DFT results

Formula  Theory  Remark  Result
reaction Ta(N(CH3)2)4(NH2)* + H* → Ta(N(CH3)2)3(NH2)* + HN(CH3)2* on N-terminated ε-TaN(10-11)  harmonic transition-state theory on RPBE//rev-vdW-DF2  a much lower path may exist  log10 k_fwd (s⁻¹ per site, unit coverages) at 200 °C -16.1; log10 k_fwd (s⁻¹ per site, unit coverages) at 300 °C -10.9; log10 k_fwd (s⁻¹ per site, unit coverages) at 400 °C -7.3; 300 °C reverse rate constant per site at unit coverages, log10(k/s⁻¹) -25.2
a 5-atom Mo cluster on α-cristobalite SiO2(101) with 4.9 single silanols per nm²  r2SCAN+rVV10  this method missed its lab check; reactions weren't searched for, so a lower one may exist  energy of a surface-bond-breaking form relative to the ground-state intact form -1.98 eV